Computed values

| Compound | Space group | Method | Resistivity at 300 K [μΩ cm] |
|---|---|---|---|
| Zr6AgGa | Pm-3 | DFT-PBEsol | 48 |